DFT results

- PdSc gate on amorphous SiO2: r2SCAN (remark: a learned potential made the glass) effective work function of the metal on the dielectric 3.47 eV, work function of the separated electrode 3.09 eV, unrelaxed work of separation 2.42 J m⁻²
- Pd3In gate on amorphous SiO2: r2SCAN (remark: a learned potential made the glass) effective work function of the metal on the dielectric 4.49 eV, work function of the separated electrode 4.53 eV, unrelaxed work of separation 0.331 J m⁻²
- IrMo gate on amorphous HfO2: r2SCAN (remark: a learned potential made the glass; this method failed a lab check: effective work function on HfO₂) effective work function of the metal on the dielectric 4.23 eV
- Ba3Al gate on amorphous ZrO2: r2SCAN (remark: a learned potential made the glass; this method failed a lab check: effective work function on HfO₂) effective work function of the metal on the dielectric 3.53 eV
- Os3Ti on amorphous SiO2: r2SCAN (remark: a learned potential made the glass) effective work function of the metal on the dielectric 4.03 eV, work function of the separated electrode 3.92 eV, unrelaxed work of separation 1.62 J m⁻²
- Sb3Si gate on amorphous ZrO2: r2SCAN (remark: a learned potential made the glass; this method failed a lab check: effective work function on HfO₂) effective work function of the metal on the dielectric 4.37 eV
- Ti gate on amorphous HfO2: r2SCAN (remark: a learned potential made the glass; this method failed a lab check: effective work function on HfO₂) effective work function of the metal on the dielectric 3.54 eV
- MnW gate on amorphous SiO2: r2SCAN (remark: a learned potential made the glass) effective work function of the metal on the dielectric 4.20 eV, work function of the separated electrode 4.21 eV, unrelaxed work of separation 2.10 J m⁻²
- Al3Pb gate on amorphous Al2O3: r2SCAN (remark: a learned potential made the glass; this method failed a lab check: effective work function on HfO₂) effective work function of the metal on the dielectric 3.64 eV
- AgNb gate on amorphous ZrO2: r2SCAN (remark: a learned potential made the glass; this method failed a lab check: effective work function on HfO₂) effective work function of the metal on the dielectric 3.92 eV
- La3Hf gate on amorphous HfSiO4: r2SCAN (remark: a learned potential made the glass; this method failed a lab check: effective work function on HfO₂) effective work function of the metal on the dielectric 3.66 eV
- HfZr gate on amorphous HfO2: r2SCAN (remark: a learned potential made the glass; this method failed a lab check: effective work function on HfO₂) effective work function of the metal on the dielectric 3.52 eV
- MoZr gate on amorphous SiO2: r2SCAN (remark: a learned potential made the glass) effective work function of the metal on the dielectric 3.58 eV, work function of the separated electrode 3.33 eV, unrelaxed work of separation 2.29 J m⁻²
- RuTa gate on amorphous HfO2: r2SCAN (remark: a learned potential made the glass; this method failed a lab check: effective work function on HfO₂) effective work function of the metal on the dielectric 3.94 eV
- Ga gate on amorphous SiO2: r2SCAN (remark: a learned potential made the glass) effective work function of the metal on the dielectric 4.19 eV, work function of the separated electrode 4.29 eV, unrelaxed work of separation 0.169 J m⁻²
- AlPt on amorphous Al2O3: r2SCAN (remark: a learned potential made the glass; this method failed a lab check: effective work function on HfO₂) effective work function of the metal on the dielectric 4.29 eV
- HfZr on amorphous SiO2: r2SCAN (remark: a learned potential made the glass) effective work function of the metal on the dielectric 3.53 eV, work function of the separated electrode 3.38 eV, unrelaxed work of separation 2.49 J m⁻²
- Nb3Pt gate on amorphous HfO2: r2SCAN (remark: a learned potential made the glass; this method failed a lab check: effective work function on HfO₂) effective work function of the metal on the dielectric 3.81 eV
- Nb3Hf gate on amorphous SiO2: r2SCAN (remark: a learned potential made the glass) effective work function of the metal on the dielectric 3.79 eV, work function of the separated electrode 3.63 eV, unrelaxed work of separation 2.41 J m⁻²
- Sc3Mo gate on amorphous HfO2: r2SCAN (remark: a learned potential made the glass; this method failed a lab check: effective work function on HfO₂) effective work function of the metal on the dielectric 3.33 eV
- InTc gate on amorphous Al2O3: r2SCAN (remark: a learned potential made the glass; this method failed a lab check: effective work function on HfO₂) effective work function of the metal on the dielectric 4.09 eV
- NbRu gate on amorphous SiO2: r2SCAN (remark: a learned potential made the glass) effective work function of the metal on the dielectric 4.11 eV, work function of the separated electrode 3.99 eV, unrelaxed work of separation 1.67 J m⁻²
- Au3Hf gate on amorphous HfO2: r2SCAN (remark: a learned potential made the glass; this method failed a lab check: effective work function on HfO₂) effective work function of the metal on the dielectric 3.86 eV
- Ru3Lu on amorphous HfSiO4: r2SCAN (remark: a learned potential made the glass; this method failed a lab check: effective work function on HfO₂) effective work function of the metal on the dielectric 3.85 eV